Task: estimate the PET-OMat-S (machine-learned potential) result for monoclinic Ba$_{2}$SeS$_{2}$ (#12).
Answer: bulk modulus 38 GPa

Task: estimate the MACE-MPA-0 (machine-learned potential) result for orthorhombic Sc$_{3}$SeTe$_{2}$ (#71).
Answer: bulk modulus 65 GPa

Task: estimate the DFT (r2SCAN) result for LiK2BiBr6 (R3).
Answer: bulk modulus 17 GPa

Task: estimate the DFT-PBEsol result for cubic Sr$_{6}$HfO$_{8}$ (#225).
Answer: bulk modulus 93 GPa